O3 adsorbed on bare Ru(0001), coverage 0.99 per nm², reacted: split into 3 × O (on Ru), 2 O-O bonds opened by r2SCAN+rVV10 -> shortest bond from adsorbate O to surface Ru 1.96 Å